{"compound": "reaction Ru(EtCp)(dmpd)* → Ru(CH3C(CH)CHC(CH2)CH3)(EtCp)* + H* on Ru(10-15)", "system": "dmpd: 2,4-dimethylpentadienyl", "method": "harmonic transition-state theory on RPBE//rev-vdW-DF2", "log10 of the forward rate coefficient in s⁻¹ at 200 °C": 10.1, "log10 of the forward rate coefficient in s⁻¹ at 300 °C": 10.6, "log10 of the forward rate coefficient in s⁻¹ at 400 °C": 11.0, "log10 of the site-normalized backward rate constant in s⁻¹ at unit coverages, 300 °C": 0.1, "reactive sticking coefficient at 300 °C (log10)": 0.0}
{"compound": "the reaction HCOOH* → HCO* + OH* on Mo(321)", "method": "harmonic transition-state theory on RPBE//rev-vdW-DF2", "log10 of the forward rate coefficient in s⁻¹ at 200 °C": 7.7, "log10 of the forward rate coefficient in s⁻¹ at 300 °C": 8.6, "log10 of the forward rate coefficient in s⁻¹ at 400 °C": 9.3, "log10 of the site-normalized backward rate constant in s⁻¹ at unit coverages, 300 °C": -6.4, "reactive sticking coefficient at 300 °C (log10)": -0.1}